Simulation summary

thallium cobalt technetium oxide (TlCoTc2O8) (C2/m, No. 12) was studied in r2SCAN+U, where its number of electrons in occupied 6s states per Tl atom equals 1.9, its occupied Tl 6s band centre relative to E_F equals -4.76 eV, its number of electrons in occupied 6p states per Tl atom equals 0.4, its occupied Tl 6p band centre relative to E_F equals -5.69 eV, its number of electrons in occupied 3d states per Co atom equals 7.2 and its occupied Co 3d band centre relative to E_F equals -3.95 eV. Tl3Sc(AsO4)2 (P-3m1) was studied in DFT-r2SCAN, where its number of electrons in occupied 4s states per As atom equals 0.5, its centre of gravity of the occupied As 4s states with respect to the top of the valence band equals -8.20 eV, its number of electrons in occupied 4p states per As atom equals 1.2, its centre of gravity of the occupied As 4p states with respect to the top of the valence band equals -4.77 eV, its number of electrons in occupied 2p states per O atom equals 5.0 and its centre of gravity of the occupied O 2p states with respect to the top of the valence band equals -2.21 eV. Ba2LaInSe5 (Cmc21) was studied in r2SCAN+rVV10, where its number of electrons in occupied 5p states per Ba atom equals 6.0, its centre of gravity of the occupied Ba 5p states with respect to the top of the valence band equals -12.10 eV, its number of electrons in occupied 5d states per La atom equals 1.8, its number of electrons in occupied 4f states per La atom equals 0.2, its centre of gravity of the occupied La 4f states with respect to the top of the valence band equals -0.81 eV and its number of electrons in occupied 5s states per In atom equals 1.0. K2H4TeO6 (C2/c, No. 15) was studied in r2SCAN+rVV10, where its number of electrons in occupied 5p states per Te atom equals 1.3, its centre of gravity of the occupied Te 5p states with respect to the top of the valence band equals -5.13 eV, its number of electrons in occupied 2p states per O atom equals 5.1 and its centre of gravity of the occupied O 2p states with respect to the top of the valence band equals -2.28 eV. stibioclaudetite (SbAsO3) was studied in r2SCAN+rVV10, where its number of electrons in occupied 5s states per Sb atom equals 1.6, its centre of gravity of the occupied Sb 5s states with respect to the top of the valence band equals -5.73 eV, its number of electrons in occupied 5p states per Sb atom equals 1.5, its centre of gravity of the occupied Sb 5p states with respect to the top of the valence band equals -3.31 eV, its number of electrons in occupied 4s states per As atom equals 1.3 and its centre of gravity of the occupied As 4s states with respect to the top of the valence band equals -6.84 eV. Within r2SCAN+rVV10, Ba2GaAsO (P2_1/m, No. 11) is found to have a number of electrons in occupied 4s states per As atom of 1.7, a centre of gravity of the occupied As 4s states with respect to the top of the valence band of -10.16 eV, a number of electrons in occupied 4p states per As atom of 4.3, a centre of gravity of the occupied As 4p states with respect to the top of the valence band of -1.92 eV, a number of electrons in occupied 2p states per O atom of 5.1 and a centre of gravity of the occupied O 2p states with respect to the top of the valence band of -4.00 eV. Within DFT-r2SCAN, Ta2NbGa intermetallic (P4/mmm, No. 123) is found to have a number of electrons in occupied 5d states per Ta atom of 3.9, an occupied Ta 5d band centre relative to E_F of -2.21 eV, a number of electrons in occupied 4d states per Nb atom of 4.4, an occupied Nb 4d band centre relative to E_F of -2.09 eV, a number of electrons in occupied 4s states per Ga atom of 1.0 and an occupied Ga 4s band centre relative to E_F of -7.52 eV. Within DFT-r2SCAN, YZr2Fe9 intermetallic (R-3m, No. 166) is found to have a number of electrons in occupied 4d states per Y atom of 2.4, an occupied Y 4d band centre relative to E_F of -2.29 eV, a number of electrons in occupied 4d states per Zr atom of 3.1, an occupied Zr 4d band centre relative to E_F of -2.18 eV, a number of electrons in occupied 3d states per Fe atom of 6.8 and an occupied Fe 3d band centre relative to E_F of -2.35 eV. cesium potassium cadmium chloride (Cs3KCdCl6) (R-3c, No. 167) was studied in r2SCAN+rVV10, where its number of electrons in occupied 3p states per Cl atom equals 5.8 and its centre of gravity of the occupied Cl 3p states with respect to the top of the valence band equals -0.72 eV. Within DFT-r2SCAN, LaIrIn intermetallic (P-62m, No. 189) is found to have a number of electrons in occupied 5s states per In atom of 1.1, an occupied In 5s band centre relative to E_F of -5.79 eV, a number of electrons in occupied 5p states per In atom of 2.0 and an occupied In 5p band centre relative to E_F of -2.82 eV. Within r2SCAN+rVV10, thallium plutonium tin telluride (Tl2PuSnTe4) (P2/m, No. 10) is found to have a number of electrons in occupied 5s states per Sn atom of 1.8, an occupied Sn 5s band centre relative to E_F of -5.92 eV, a number of electrons in occupied 5p states per Sn atom of 1.9, a number of electrons in occupied 5s states per Te atom of 1.7, an occupied Te 5s band centre relative to E_F of -10.77 eV and a number of electrons in occupied 5p states per Te atom of 4.3. Within DFT-r2SCAN, Y2Ni4GaSn3 intermetallic (P-4m2, No. 115) is found to have a number of electrons in occupied 4d states per Y atom of 2.1, an occupied Y 4d band centre relative to E_F of -2.37 eV, a number of electrons in occupied 3d states per Ni atom of 8.9, an occupied Ni 3d band centre relative to E_F of -1.83 eV, a number of electrons in occupied 4s states per Ga atom of 1.2 and an occupied Ga 4s band centre relative to E_F of -6.65 eV. Within DFT-r2SCAN, CaLaPt10 (Pmmm) is found to have a number of electrons in occupied 5d states per La atom of 2.0, an occupied La 5d band centre relative to E_F of -3.38 eV, a number of electrons in occupied 4f states per La atom of 0.2, an occupied La 4f band centre relative to E_F of -2.18 eV, a number of electrons in occupied 5d states per Pt atom of 9.0 and an occupied Pt 5d band centre relative to E_F of -3.31 eV. Within r2SCAN+rVV10, Ba3As (R-3m) is found to have a number of electrons in occupied 5p states per Ba atom of 6.0, an occupied Ba 5p band centre relative to E_F of -14.52 eV, a number of electrons in occupied 4s states per As atom of 1.8, an occupied As 4s band centre relative to E_F of -9.70 eV, a number of electrons in occupied 4p states per As atom of 5.0 and an occupied As 4p band centre relative to E_F of -1.79 eV. Within DFT-r2SCAN, rhombohedral NaAsF6 (R-3, No. 148) is found to have a number of electrons in occupied 4s states per As atom of 0.6, a centre of gravity of the occupied As 4s states with respect to the top of the valence band of -8.18 eV, a number of electrons in occupied 4p states per As atom of 0.9, a centre of gravity of the occupied As 4p states with respect to the top of the valence band of -4.41 eV, a number of electrons in occupied 2p states per F atom of 5.6 and a centre of gravity of the occupied F 2p states with respect to the top of the valence band of -1.53 eV. TlCd3(CO3)4 (R32, No. 155) was studied in DFT-r2SCAN, where its number of electrons in occupied 2p states per C atom equals 1.4, its centre of gravity of the occupied C 2p states with respect to the top of the valence band equals -7.00 eV, its number of electrons in occupied 2p states per O atom equals 4.8 and its centre of gravity of the occupied O 2p states with respect to the top of the valence band equals -4.29 eV. LaZn2Al intermetallic (Amm2, No. 38) was studied in DFT-r2SCAN, where its number of electrons in occupied 3p states per Al atom equals 2.6 and its occupied Al 3p band centre relative to E_F equals -2.54 eV. Within r2SCAN+rVV10, Cs2KTaPo4 (I-42m) is found to have a number of electrons in occupied 6p states per Po atom of 4.7 and a centre of gravity of the occupied Po 6p states with respect to the top of the valence band of -1.31 eV. yttrium vanadium zinc nitride (Y2V4Zn3N3) (C2/c, No. 15) was studied in DFT-r2SCAN, where its number of electrons in occupied 2p states per N atom equals 4.1 and its occupied N 2p band centre relative to E_F equals -5.44 eV. lanthanum cobalt rhodium arsenide (La2CoRh3As4) (P-4m2, No. 115) was studied in DFT-r2SCAN, where its number of electrons in occupied 5d states per La atom equals 2.2, its occupied La 5d band centre relative to E_F equals -2.73 eV, its number of electrons in occupied 4f states per La atom equals 0.2, its occupied La 4f band centre relative to E_F equals -1.83 eV, its number of electrons in occupied 3d states per Co atom equals 7.8 and its occupied Co 3d band centre relative to E_F equals -2.13 eV. KCo(SO4)2 (C2/m) was studied in r2SCAN+U, where its number of electrons in occupied 3p states per K atom equals 6.0, its centre of gravity of the occupied K 3p states with respect to the top of the valence band equals -10.64 eV, its number of electrons in occupied 3d states per Co atom equals 6.8, its centre of gravity of the occupied Co 3d states with respect to the top of the valence band equals -4.70 eV, its number of electrons in occupied 3p states per S atom equals 1.2 and its centre of gravity of the occupied S 3p states with respect to the top of the valence band equals -6.10 eV. sodium indium sulfide (NaIn3S5) (Pbam, No. 55) was studied in DFT-r2SCAN, where its number of electrons in occupied 5s states per In atom equals 0.9, its centre of gravity of the occupied In 5s states with respect to the top of the valence band equals -5.53 eV, its number of electrons in occupied 5p states per In atom equals 1.5, its number of electrons in occupied 3p states per S atom equals 4.7 and its centre of gravity of the occupied S 3p states with respect to the top of the valence band equals -1.86 eV. Within DFT-r2SCAN, CaAgAu intermetallic (Imm2, No. 44) is found to have a number of electrons in occupied 4d states per Ag atom of 9.9, an occupied Ag 4d band centre relative to E_F of -4.99 eV, a number of electrons in occupied 5d states per Au atom of 9.8 and an occupied Au 5d band centre relative to E_F of -4.54 eV. Within DFT-r2SCAN, Ce3In (Pm-3m) is found to have a number of electrons in occupied 5p states per In atom of 2.1 and an occupied In 5p band centre relative to E_F of -1.25 eV. Y2Rh4Sn3 intermetallic (Cmce, No. 64) was studied in DFT-r2SCAN, where its number of electrons in occupied 4d states per Y atom equals 1.9, its occupied Y 4d band centre relative to E_F equals -2.61 eV, its number of electrons in occupied 4d states per Rh atom equals 8.5, its occupied Rh 4d band centre relative to E_F equals -2.51 eV, its number of electrons in occupied 5s states per Sn atom equals 1.3 and its occupied Sn 5s band centre relative to E_F equals -8.30 eV. NaGdCoWO6 (P21) was studied in r2SCAN+U, where its number of electrons in occupied 5d states per Gd atom equals 1.2, its centre of gravity of the occupied Gd 5d states with respect to the top of the valence band equals -3.46 eV, its number of electrons in occupied 4f states per Gd atom equals 7.1, its centre of gravity of the occupied Gd 4f states with respect to the top of the valence band equals -2.92 eV, its number of electrons in occupied 3d states per Co atom equals 7.1 and its centre of gravity of the occupied Co 3d states with respect to the top of the valence band equals -2.53 eV. Within DFT-r2SCAN, Mn3Bi2Se2 (C2/m) is found to have a number of electrons in occupied 4p states per Se atom of 4.7 and an occupied Se 4p band centre relative to E_F of -3.84 eV. gallium titanium selenide (GaTiSe3) (Pnma, No. 62) was studied in r2SCAN+rVV10, where its number of electrons in occupied 4s states per Ga atom equals 1.0, its centre of gravity of the occupied Ga 4s states with respect to the top of the valence band equals -8.17 eV, its number of electrons in occupied 4p states per Ga atom equals 1.7, its number of electrons in occupied 3d states per Ti atom equals 2.7, its centre of gravity of the occupied Ti 3d states with respect to the top of the valence band equals -2.45 eV and its number of electrons in occupied 4p states per Se atom equals 4.5. vanadium manganese arsenide (VMn2As) (Fm-3m, No. 225) was studied in DFT-r2SCAN, where its number of electrons in occupied 3d states per V atom equals 4.0, its occupied V 3d band centre relative to E_F equals -2.22 eV, its number of electrons in occupied 3d states per Mn atom equals 5.7, its occupied Mn 3d band centre relative to E_F equals -3.11 eV, its number of electrons in occupied 4s states per As atom equals 1.7 and its occupied As 4s band centre relative to E_F equals -12.73 eV. Within r2SCAN+U, CaNiMoO(PO4)2 (Pnma) is found to have a number of electrons in occupied 2p states per O atom of 5.1 and a centre of gravity of the occupied O 2p states with respect to the top of the valence band of -4.60 eV. Within r2SCAN+rVV10, Ca3HgI8 (R-3m) is found to have a number of electrons in occupied 5d states per Hg atom of 10, a centre of gravity of the occupied Hg 5d states with respect to the top of the valence band of -5.88 eV, a number of electrons in occupied 5p states per I atom of 5.6 and a centre of gravity of the occupied I 5p states with respect to the top of the valence band of -1.38 eV. yttrium uranium plutonium oxide (Y2UPuO8) (Pmmm, No. 47) was studied in r2SCAN+U, where its number of electrons in occupied 4d states per Y atom equals 1.1, its centre of gravity of the occupied Y 4d states with respect to the top of the valence band equals -3.33 eV, its number of electrons in occupied 6d states per U atom equals 1.6, its centre of gravity of the occupied U 6d states with respect to the top of the valence band equals -4.39 eV, its number of electrons in occupied 5f states per U atom equals 2.4 and its centre of gravity of the occupied U 5f states with respect to the top of the valence band equals -2.55 eV.